An O atom (bonded to 2 Ga and 1 Zn; 2.97 Å from the defect) at interstitial H (charge -1; as H on metal; nearest metals Zn at 1.7 Å, Zn at 1.8 Å, Ga at 3.0 Å, Ga at 3.0 Å and Zn at 3.2 Å) in InGaZnO4 in the amorphous phase was studied in r2SCAN (remark: not checked against measurements; a learned potential made the glass; usually not the lowest form at this charge; without the cell's charged background, about 0.2 eV higher per unit of positive charge; with the core hole its sign may differ), where its initial-state O 1s binding energy relative to the average for oxygen in the defect-free film equals 0.41 eV and its O 1s binding energy shift without final-state effects, relative to the same atom in the absence of the defect equals -0.02 eV.